We ran DFT (r2SCAN) on In1 O6 Sn1 Sr1 Y1 in R3, #146 and found that its calculated smallest direct gap is 3.139 eV.
When Ba1 O6 Sn1 W1 in P312, #149 is calculated with DFT (PBEsol), the compression modulus is 87 GPa.
We ran HISS+SOC on Ga1 In1 Te1 in P3m1, #156 and found that its average DOS within approximately ±0.2 eV of the Fermi level is 0.240 states/eV per atom and its mean carrier speed at the Fermi energy is 8.054 10⁵ m/s.
We ran TM on Ca4N2BrI in R-3m and found that its direction-averaged hole mass m$_h$ (harmonic mean) is 0.836 m₀.
We ran DFT (PBEsol) on F6 Sn1 Sr1 in P312, #149 and found that its lowest zone-center optical phonon frequency (negative if imaginary) is 60.60 cm⁻¹, its orientationally averaged electronic relative permittivity ε$_r$,∞ is 2.062, its directionally averaged long-wavelength refractive index is 1.436 and its birefringence (n$_e$ − n$_o$) is 0.023.
When Al2 B1 Ga2 P5 in R3m, #160 is calculated with hybrid DFT (HSE06), the calculated band-gap energy is 1.66 eV.
We ran r2SCAN+rVV10 on Ir1 Ni3 Pt5 in P31m, #157 and found that its formation energy per atom is -0.06 eV per atom.
When Ag2SiTe3 in P21/c is calculated with hybrid DFT (HSE06), the calculated smallest direct gap is 1.362 eV.
We ran HSE12 on LaPdTe in P-6m2 and found that its elastic Debye temperature θ$_D$ is 252.8 K.
We ran DFT (PBEsol) on C2 N2 Ta1 V3 in P3m1, #156 and found that its formation energy per atom is -0.70 eV per atom.
When Ba1 Mn1 Sb1 Sn1 in Cmcm, #63 is calculated with DFT (PBEsol), the lowest zone-center optical phonon frequency (negative if imaginary) is 43.63 cm⁻¹.
We ran DFT (PBEsol) on Ir1 Na4 O4 in C2/m, #12 and found that its formation energy per atom is -1.23 eV per atom.